{"compound": "tetragonal Sr2CaBN3", "space_group": "P4/mmm", "method": "HSE06", "calculated E_gap [eV]": 1.75}
{"compound": "BaSrZr2O6", "space_group": "Cmmm", "method": "HSE06", "calculated E_gap [eV]": 4.69}